DFT results

Task: estimate the DD-PBE0 on HSE06 geometries result for Nb on Hf's site next to interstitial H in monoclinic HfO2 (space group P21/c) (charge -1, spin 1/2, about C1 symmetry, nucleus: O with 3 Hf at 2.14 to 2.19 Å, 1 Nb at 2.25 Å and 1 H at 2.26 Å, 2.25 Å from the atom with the most spin).
Answer: isotropic ¹⁷O HFCC 2.36 MHz, electron–nuclear dipolar coupling constant T for ¹⁷O (A∥ = A_iso + 2T) -2.15 MHz, ¹⁷O quadrupole coupling constant 0.90 MHz and Voronoi atomic spin population ρ 0.016 electrons

Task: estimate the PBEsol on HSE06 geometries result for a magnesium substitutional on aluminum in theta-Al2O3 (charge 0, spin 1/2, on the Al site with 6 O at a mean 1.93 Å, about C1 symmetry, nucleus: O with 2 Al at 1.72 to 1.73 Å and 1 Mg at 1.96 Å, 2.85 Å from the atom with the most spin) (remark: HSE06, which gave the structure, may spread the hole too far).
Answer: isotropic ¹⁷O HFCC -4.42 MHz, electron–nuclear dipolar coupling constant T for ¹⁷O (A∥ = A_iso + 2T) -10.2 MHz, ¹⁷O quadrupole coupling constant 2.09 MHz and Voronoi atomic spin population ρ 0.065 electrons

Q: What does PBEsol on HSE06 geometries give for Ga on Hf's site next to Ga on Hf's site in HfZrO4 (space group Pc) (polar orthorhombic phase, Hf and Zr in alternate (001) planes, charge -1, spin 1/2, about C1 symmetry, nucleus: O with 1 Hf at 2.04 Å, 1 Ga at 2.16 Å, 1 Zr at 2.16 Å and 1 O at 2.27 Å, 2.27 Å from the atom with the most spin) (remark: this charge is never the stable one)?
A: The isotropic ¹⁷O HFCC is -48.4 MHz, the electron–nuclear dipolar coupling constant T for ¹⁷O (A∥ = A_iso + 2T) is -46.7 MHz, the ¹⁷O quadrupole coupling constant is -3.98 MHz and the Voronoi atomic spin population ρ is 0.298 electrons.

Q: What does DD-PBE0 on HSE06 geometries give for a silver substitutional on titanium in rutile TiO2 (charge -2, spin 1/2, about C2h symmetry, nucleus: O with 2 Ti at 1.85 Å and 1 Ag at 2.12 Å, 2.12 Å from the atom with the most spin, mean of 2 alike)?
A: The isotropic ¹⁷O HFCC is -36.6 MHz, the electron–nuclear dipolar coupling constant T for ¹⁷O (A∥ = A_iso + 2T) is -6.94 MHz, the ¹⁷O quadrupole coupling constant is -2.69 MHz and the Voronoi atomic spin population ρ is 0.044 electrons.

Task: estimate the PBEsol on HSE06 geometries result for a missing oxygen atom adjacent to a germanium substitutional on zirconium in monoclinic ZrO2 (charge +1, spin 1/2, on the O site with 3 Zr at a mean 2.09 Å, about C1 symmetry, nucleus: O with 3 Zr at 2.04 to 2.21 Å, 2.81 Å from the atom with the most spin) (remark: this charge is never the stable one).
Answer: isotropic ¹⁷O HFCC -25.9 MHz, electron–nuclear dipolar coupling constant T for ¹⁷O (A∥ = A_iso + 2T) -7.77 MHz, ¹⁷O quadrupole coupling constant 1.04 MHz and Voronoi atomic spin population ρ 0.067 electrons

Task: estimate the HSE06 result for Li on Ga's site next to a vacancy of O in β-Ga2O3 (space group C2/m) (charge +1, spin 1/2, on the Ga site with 4 O at a mean 1.84 Å and the O site with 3 Ga at a mean 1.91 Å, about C1 symmetry, nucleus: O with 1 Li at 1.87 Å and 2 Ga at 1.89 to 2.03 Å, with the most spin).
Answer: isotropic ¹⁷O HFCC -56.4 MHz, electron–nuclear dipolar coupling constant T for ¹⁷O (A∥ = A_iso + 2T) -126 MHz, ¹⁷O quadrupole coupling constant -12.5 MHz, asymmetry of the EFG tensor 0.51, Voronoi atomic spin population ρ 0.823 electrons and integrated s spin density inside the atomic PAW sphere 0.013 electrons

Q: What does r2SCAN on HSE06 geometries give for a mercury substitutional on magnesium in rocksalt MgO (charge +1, spin 1/2, about D4h symmetry, nucleus: O with 5 Mg at 2.09 to 2.17 Å and 1 Hg at 2.17 Å, 2.17 Å from the atom with the most spin, mean of 4 alike) (remark: in a test radical the isotropic part was over 25% off the all-electron value)?
A: The isotropic ¹⁷O HFCC is -44.6 MHz and the electron–nuclear dipolar coupling constant T for ¹⁷O (A∥ = A_iso + 2T) is -29.5 MHz.

Task: estimate the DD-PBE0 on HSE06 geometries result for Os on Ti's site in tetragonal SrTiO3 (space group I4/mcm) (charge +3, spin 1/2, about C1 symmetry, nucleus: O with 2 Ti at 1.89 to 2.02 Å and 4 Sr at 2.74 to 2.78 Å, 4.35 Å from the atom with the most spin) (remark: some of the distortion may be the host's own).
Answer: isotropic ¹⁷O HFCC -1.14 MHz, electron–nuclear dipolar coupling constant T for ¹⁷O (A∥ = A_iso + 2T) -1.31 MHz, ¹⁷O quadrupole coupling constant -0.86 MHz and Voronoi atomic spin population ρ 0.007 electrons

Q: What does HSE06 give for Cu on Zn's site next to interstitial Li in wurtzite ZnO (space group P63mc) (charge +1, spin 1/2, about C1 symmetry, nucleus: O with 1 Cu at 1.87 Å and 3 Zn at 1.97 to 2.00 Å, 1.87 Å from the atom with the most spin)?
A: The isotropic ¹⁷O HFCC is -9.63 MHz, the electron–nuclear dipolar coupling constant T for ¹⁷O (A∥ = A_iso + 2T) is -10.8 MHz, the ¹⁷O quadrupole coupling constant is -1.03 MHz, the asymmetry of the EFG tensor is 0.84, the Voronoi atomic spin population ρ is 0.057 electrons and the integrated s spin density inside the atomic PAW sphere is 0.001 electrons.

Q: What does HSE06 give for copper in an interstitial position adjacent to a hafnium substitutional on silicon in α-quartz SiO2 (space group P3221) (charge 0, spin 1/2, about C1 symmetry, nucleus: O with 2 Si at 1.63 to 1.64 Å and 1 Cu at 2.14 Å, 2.14 Å from the atom with the most spin) (remark: this charge is never the stable one)?
A: The isotropic ¹⁷O HFCC is -27.5 MHz, the electron–nuclear dipolar coupling constant T for ¹⁷O (A∥ = A_iso + 2T) is -2.23 MHz, the ¹⁷O quadrupole coupling constant is -5.19 MHz, the asymmetry of the EFG tensor is 0.62, the Voronoi atomic spin population ρ is 0.019 electrons and the integrated s spin density inside the atomic PAW sphere is 0.003 electrons.